First-principles data

Crystal & Symmetry & Method & Remark & Enthalpy of formation [eV per atom] \\
\hline
Zr2PdNiSi4 & Pm, #6 & optB88-vdW & doubtful: it includes the strain energy of another functional's geometry & -0.4 \\